DFT results

According to r²SCAN+rVV10, Au2PoS (space group Cm) has a shortest Au–S bond length of 2.34 angstrom and a shortest Au–Po bond length of 2.69 angstrom.

At the r²SCAN+rVV10 level, YCuGeTe3 (space group Pnma) shows an electron occupation of the 4d subshell per yttrium atom of 1.9, an electron occupation of the 3d subshell per copper atom of 9.7, a centroid of the occupied Cu 3d PDOS (E_VBM = 0) of -2.93 eV, an electron occupation of the 4s subshell per germanium atom of 1.9, a centroid of the occupied Ge 4s PDOS (E_VBM = 0) of -7.26 eV and an electron occupation of the 4p subshell per germanium atom of 2.2.

At the DFT (r2SCAN) level, Er2Mo3Si4 (space group P21/c) shows an interband part of Im ε(ω) at a photon energy of 0.5 eV of 69, an interband part of Im ε(ω) at a photon energy of 0.75 eV of 36, an interband part of Im ε(ω) at a photon energy of 1 eV of 31, an interband part of Im ε(ω) at a photon energy of 1.25 eV of 28, an interband part of Im ε(ω) at a photon energy of 1.5 eV of 22 and an interband part of Im ε(ω) at a photon energy of 2 eV of 19.

According to DFT (r2SCAN), Pd5Sn3 (space group Cmmm) has a V/N of 17.1 Å3/atom.

At the DFT (r2SCAN) level, Nb4In2CN (space group P-3m1) shows a (ρλ)_max (worst transport axis) of 30.7 ×10⁻¹⁶ Ω m².

According to DFT (r2SCAN), GeO2 (germanium dioxide) (space group R32) has a mn* parallel to the (001) plane of 0.54 mₑ and an electron mass parallel to the c-axis of 0.41 mₑ.

At the DFT (r2SCAN) level, AcTcPO (space group P4/nmm) shows a reflectance dip wavelength of 570 nm and a reflectance at the dip minimum of 24 %.

According to r²SCAN+U, copper manganese oxide (Cu3MnO6) (space group P21/c) has a bulk modulus K of 157 GPa.

According to hybrid DFT (HSE06), Tl3LaTm2Te6 (space group C2/m) (remark: 4f levels left out) has a calculated VBM–CBM gap of 1.09 eV.

According to DFT (r2SCAN), the Ti-Mn-Ga compound TiMn2Ga5 (space group I4/mmm) (remark: metallic, and in good metals electrons carry most of the heat) has a B/G of 1.33, a longitudinal elastic wave velocity (vl) of 5.18 km/s, a shear wave velocity of 3.18 km/s, an average sound velocity of 3.51 km/s, a Debye temperature TD of 428 K and a theoretical minimum κL of 1.1 W m⁻¹ K⁻¹.

According to DFT (r2SCAN), zirconium cobalt germanide (ZrCoGe3) (space group Cmmm) has an average atomic basin volume of zirconium from Bader analysis of 15.1 Å^3, an average atomic basin volume of cobalt from Bader analysis of 13.4 Å^3 and an average atomic basin volume of germanium from Bader analysis of 17.9 Å^3.

At the r²SCAN+rVV10 level, potassium indium bromide (KInBr3) (space group P-3) shows a shortest In–Br bond length of 2.61 angstrom and a shortest K–Br bond length of 3.24 angstrom.

At the DFT (r2SCAN) level, the Rh-Pt-Zn-Ga compound Rh4PtZn2Ga (space group P4/mmm) shows an electron occupation of the 4s subshell per gallium atom of 1.2, an EF-referenced center of mass of the occupied Ga 4s partial DOS of -7.61 eV, an electron occupation of the 4p subshell per gallium atom of 2.4 and an EF-referenced center of mass of the occupied Ga 4p partial DOS of -4.21 eV.

According to DFT (r2SCAN), molybdenum chromium gallium carbide (Mo2Cr4Ga3C3) (space group C2/c) has a largest local spin moment inside an integration sphere of 1.63 Bohr magnetons and an energy by which the best altermagnetic configuration is favored over the best non-altermagnetic one of -2.3 meV per magnetic atom.

At the r²SCAN+rVV10 shifted to the HSE06 gap level, Cs5CuPoO2 (space group P4/mmm) shows a calculated blueshift of the absorption onset from the bandgap of 1.38 eV, an absorption threshold for vertical transitions at α = 10 μm⁻¹ of 3.61 eV, an optical absorption coefficient for vertical transitions at a wavelength of 589 nm of 0.013 per μm and an ideal solar cell efficiency for a 0.5 μm thick absorber with direct absorption only of 4.2 %.

According to r²SCAN+rVV10, the Ca-Ni-Bi compound CaNiBi2 (space group P4/nmm) has an optical absorption per unit volume of a small spherical particle in water between 400 and 700 nm of 26 μm²/μm³ and an optical absorption per unit volume of a small spherical particle in water between 700 and 1350 nm of 5.7 μm²/μm³.